Calculated properties

NbWS2Se2 (Pm) by GGA-PBEsol → density of states N(E) averaged over approximately E$_F$ ± 0.2 eV 0.395 states/eV per atom
In3GaAsSb3 (Pmm2), neutral In-on-Sb antisite (site 2 of 3), 32-atom cell, from the pure elements by SevenNet-0 (machine-learned potential) → E$_{form}$ 0.8 eV
wurtzite HgS, (10$\bar{1}$0) surface plane, 3.6 Å thin film by PET-OMat-S (machine-learned potential) → γ$_{surf}$ 0.1 J/m^2
orthorhombic Ga$_3$P$_2$Sb (Imm2), (0 1 0) surface plane, 6.1 Å thin film by r2SCAN+rVV10 → work function Φ 4.8 eV